Computed values

CCSD(T)//ωB97X-D3(BJ) gives gaseous SiMe3Br (name: bromotrimethylsilane) (remark: not checked against measurements) a vertical ionization energy of 10.19 eV and an adiabatic ionization energy of 9.81 eV.